DFT results

- bare (100)-oriented germanium surface with asymmetric dimers in a primitive (2×2) pattern, surface Ge atom (bonded to 3 Ge, and to Cl of the adsorbate; 0.5 Å below the adsorbate-free surface's top heavy atom) beside reacted ClF3 (split into Cl (on Ge) and 3 × F (on Ge)), adsorbed at a surface density of 0.78 × 10¹⁴ per cm²: r2SCAN+rVV10 (remark: other products may be lower) shortest bond length Ge-Ge 2.45 Å, longest bond length Ge-Ge 2.52 Å, bond length Ge-Cl (to the adsorbate) 2.17 Å